Compound, Space group, Functional, Alloy formation enthalpy from the Fm-3m parent compounds PtSn2 and PtAl2 [meV atom⁻¹]
PtAlSn, F-43m, LDA, 9.844